Calculated properties

Crystal, Space group, Case, Theory, Remark, Result, experiment
KYO2, "P63/mmc, No. 194", at 10 GPa, DSH, -, computed smallest direct gap 7.638 eV, -
Fe2Si, "P-3m1, No. 164", +1.6% strain applied along the [0001] axis, HSE12, -, computed band gap 0.00 eV, -
C4H10F4SiS2, P21/c, -, rVV10, -, lowest optical phonon at the zone centre (negative if imaginary) 13.14 cm⁻¹, -
InBNP, C2/m, -, rev-vdW-DF2, -, bulk modulus 92 GPa, -
AuAg, "P21/m, No. 11", -, WC, -, computed band gap 0.00 eV, -
YInS2, "R-3m, No. 166", -, HSE, doubtful: it includes the strain energy of another functional's geometry, formation energy -1.56 eV per atom, -
La2CoPtGa4Al8, "I4/mmm, No. 139", -, r²SCAN, -, volume 18.4 Å³ per atom, -
ZnSe, "R3m, No. 160", "(0001) in-plane biaxial strain of +1.5%, no out-of-plane cell relaxation", HSE, -, computed smallest direct gap 2.213 eV, ZnSe (F-43m): band gap = 2.7 eV (p-type)
MnPt2Ni3, Pmmm, at 12 GPa, GGA-PBEsol, -, longest distance from Ni to its first shell of neighbours 2.700 Å; change in volume -5.051 %, -
Ti2Ni6B, "Fm-3m, No. 225", -, BEEF-vdW, -, formation energy -0.33 eV per atom, -
Hf2PdAs4, "P-4m2, No. 115", -, DFT-LDA, -, density of states within about 0.2 eV of the Fermi level 0.351 states/eV per atom, -
NbV3CN3, "P3m1, No. 156", -, OFR2, doubtful, volume 9.4 Å³ per atom, -
SrMoPO2, "P4/mmm, No. 123", -, HSE, doubtful: it includes the strain energy of another functional's geometry, formation energy -1.46 eV per atom, -
GaSeBr7, "Pc, No. 7", "uniaxial ε_[100] = +2%, ε_⊥ = 0", rev-vdW-DF2, -, computed smallest direct gap 2.101 eV, -
Sn6H18F2N2Pd, C2/m, -, rVV10, doubtful, hole mass (harmonic mean over directions) 8.550 m_e, -
ordered BeSn0.5Si0.5P0.5As1.5, "P1, No. 1", -, HSE, -, computed smallest direct gap 1.683 eV, -